(100)-oriented ZrSnTe surface (P4/nmm), 8.2 Å thick film by PBEsol => workfunction 4.39 eV
CdHgTe2 (Pmc21), (110) surface, 4.0 Å film by r²SCAN => E_vac − E_CBM 3.79 eV